DFT results

an extra Au atom in amorphous Al2O3, charge 0, mean over cells' lowest sites by r²SCAN (remark: this method missed its lab check; a learned potential made the glass) => d_NN of Au 2.44 Å